Simulation summary

* ordered PbS0.5Se0.5 (R-3m), at 0.5 GPa: MACE-MPA-0 (machine-learned potential) volume 28.4 Å³ per atom
* Ge9 Pb1 (R3m): GFN1-xTB (tight binding) density of states within about 0.2 eV of the Fermi level 0.082 states/eV per atom
* Cu3TaSe3S (R3m): DFT (PBEsol) volume 21.5 Å³ per atom
* Mg2 O3 Zn1 (P3m1), (0001) biaxial strain, ε = -1.6%: r2SCAN meta-GGA strain normal to the (0001) plane 1.816 %